DFT results

Calculations on the reaction P-O + HBr → P-Br + H-O of one molecule with one P-O bond in borophosphosilicate glass (BPSG) with 3 B and 2 P atoms per 14 Si atoms (Si28B6P4O75 cell) (product structure for a typical bond of length 1.56 Å, where the P under attack has 4 O neighbors and the departing O has 1 P and 1 Si, at 143° to the bond) with r2SCAN+rVV10 (remark: the glass is a bond-switching model; other bonds change too) yield a q_Bader(attacked P) of 3.35 e, an AIM charge on the departing oxygen atom of -1.48 e, a QTAIM charge of the molecule's Br atom of -0.32 e and a partial charge (Bader) on the transferred H of 0.64 e.
With r2SCAN+rVV10, we obtain for the reaction P-O + CH3OH → P-OCH3 + H-O of one molecule with one P-O bond in phosphorus-doped oxide (PSG) with 1 P per 8 Si (Si32P4O74 cell) (one 1.58 Å P–O bond chosen for a low transition state, attacked P bonded to 4 O, leaving O bonded to 1 P and 1 Si at 137° to the bond, at the transition state) (remark: the glass is a bond-switching model; other bonds change too; the highest of 2 saddles; the H passes by way of another atom; a higher saddle may lie on the way) a q_Bader(attacked P) of 3.74 e, an AIM charge on the departing oxygen atom of -1.52 e, a QTAIM charge of the molecule's O atom of -1.35 e and a partial charge (Bader) on the transferred H of 0.68 e.